DFT results

With r2SCAN meta-GGA, we obtain for rubidium orthosilicate (C2/c, monoclinic) an average electron effective mass of 0.47 mₑ.
Calculations on Eu$_{2}$Mn(BO$_{3}$)$_{2}$ (C2/m, monoclinic) with r2SCAN+U yield an average electron effective mass of 0.83 mₑ.